CoGa2Al6 (Immm, orthorhombic), (001) slab, thickness t = 18.7 Å by r2SCAN → electronic DOS in a window of about ±0.2 eV centered on the Fermi energy 0.333 states/eV per atom
In2Si2O7 (C2/m), Zn substituting for Si, 1 in 8 by r2SCAN → total spin magnetic moment of the cell 2 Bohr magnetons, largest on-site spin moment 0.494 Bohr magnetons
Mg2RhAu (Fm-3m, cubic), (110) slab, thickness t = 8.9 Å by r2SCAN → mean nearest-neighbour distance 2.694 Å, slab thickness between the outermost nuclei 7.041 Å, separation of the closest pair of atoms 2.631 Å
Ac4CoCl5 (C2/m, monoclinic), neutral vacant actinium site (6-fold site), 30-site supercell by PBEsol → electronic DOS in a window of about ±0.4 eV centered on the Fermi energy 0.453 states/eV per atom
Ca4MgTe5 (R-3m, rhombohedral), (11-20) slab, thickness t = 4.4 Å by PBEsol → valence band maximum below the vacuum level 4.81 eV
BaY2O2 (I4/mmm, tetragonal) by HSE06 → electronic DOS in a window of about ±0.2 eV centered on the Fermi energy 0.386 states/eV per atom
VRhAs (Pnma, orthorhombic), (100) slab, thickness t = 6.0 Å by r2SCAN (remark: doubtful: this method may have relaxed the cell to another structure than the given one) → magnetic moment 0.12 Bohr magnetons per atom
ordered Hg0.6Zn0.4Se0.4Te0.6 (Cm, monoclinic) by r2SCAN (remark: doubtful: the gap is so narrow that the bands may be crossed or inverted) → calculated bandgap energy 0.02 eV
GeSb4Se7 (P-3m1, trigonal), substitutional tellurium on the selenium site (site 3 of 4), 1/28 substitution by r2SCAN (remark: doubtful: it includes the strain energy of another functional's geometry) → ΔE_sub 0.17 eV
La4Ir2Rh (C2/m), (001) surface, 12.6 Å film by r2SCAN+D3(BJ) → electron work function 2.73 eV
Cu2HgGeSe2Te2 (Fmm2, orthorhombic), (110) slab, thickness t = 8.9 Å by r2SCAN (remark: doubtful: the gap is so narrow that the bands may be crossed or inverted) → calculated direct band gap 0.242 eV
EuNbO4 (C2/c, monoclinic), substitutional hafnium on the europium site, 1/4 substitution by HISS → total spin magnetic moment of the cell 19 Bohr magnetons, largest on-site spin moment 6.487 Bohr magnetons